Ag₂SbTe₂Se(110) slab (space group Cmc2₁, no. 36), d_slab = 12.4 Å by HSE06 (remark: doubtful: it includes the strain energy of another functional's geometry) -> surface formation energy 0.13 J m-2
Cu₄I₃Cl (space group P4̄3m, no. 215), neutral missing copper atom (V(Cu)), pure-element reservoirs, 32-atom supercell by GGA-PBEsol -> energy of formation -0.65 eV